Simulation summary

aqueous [Hf(C10H14N2O8)(H2O)2]²⁺, square antiprismatic, singlet, ligand bound by 2 amine N and 4 carboxyl O, protonated at carboxyl O ×2; ligand, in any protonation state: ethylenediaminetetraacetate
functional: B3LYP-D4/C-PCM with no outer waters
Hf–O(carboxy) bond length, shortest: 2.077 Å
maximum Hf–O(carboxyl) bond distance: 2.246 Å
shortest Hf–N bond length to the ligand's amine N donors: 2.461 Å
longest Hf–N(amine) distance of the ligand: 2.494 Å
shortest Hf–Ow bond distance: 2.250 Å
longest Hf–O(aqua) distance: 2.274 Å